Simulation summary

* clean W(110) vs. a-Si3N4 bearing 4.3 NH2/nm² and 4.3 NH/nm², initial uptake of Hf(NO3)4 after the inhibitor (dimethylamino)trimethylsilane (100 Pa; a layer with a one-molecule gap in each cell wherever it stays), precursor supplied at 10 Pa: transition-state theory on optB88-vdW//r2SCAN+rVV10 (no better than guessing on published processes) (remark: r2SCAN+rVV10 missed its lab check on sticking probabilities; first steps on ideal surfaces, not a film's selectivity; one patch of a glass that a learned potential made; the slab has a lower form; this approach missed its lab check on selectivity; uptake on Si3N4 may be too high; uptake on W(110) may be too high) log10 of the uptake rate ratio of W(110) to Si3N4 at 150 °C 0.0, log10 of the uptake rate ratio of W(110) to Si3N4 at 250 °C 0.5, log10 of the uptake rate ratio of W(110) to Si3N4 at 350 °C 1.4